First-principles data

## PtNiSi₄ in R3̄m, rhombohedral
HSE06 results
computed bandgap: 0.0 eV

## Li in Im-3m, +1.2% uniaxial strain along [001]
HISS results
computed bandgap: 0.0 eV
expt.: unstrained Li (bcc, Im-3m): band gap = 0 eV (a metal, no gap)

## Mg₂ZnCo₂O₅ in Imm2, orthorhombic
HSE06 results
computed bandgap: 2.4 eV

## Zn₈S₃Se₅ in R3m, rhombohedral
HSE06 results
computed bandgap: 2.4 eV

## Ba2ZnGe in Amm2, on the lattice of Ba2SnGe
v2-sregTM results
computed bandgap: 0.0 eV

## ScBiS2 in P1
rev-vdW-DF2 results
computed bandgap: 0.0 eV

## LiLuAg₂P₂ in P3̄m1, trigonal, same cell size and shape as LiLaAg₂P₂
HSE06 results
computed bandgap: 0.7 eV

## Na2PdF6 in P-3m1
PBEsol results
computed bandgap: 1.9 eV

## CaCd₂ZnSe₄ in R3m, rhombohedral
PBEsol results
computed bandgap: 0.8 eV

## Pb₄S₃Se in Pmmm, orthorhombic
r2SCAN results
computed bandgap: 0.6 eV

## HgZn₄Te₅ in R3m, rhombohedral, uniaxial [11̄00] strain of -1.5%
HSE06 results
computed bandgap: 1.2 eV

## Pb₃CdTe₄ in Cmmm, orthorhombic
HSE12s+SOC results
computed bandgap: 0.0 eV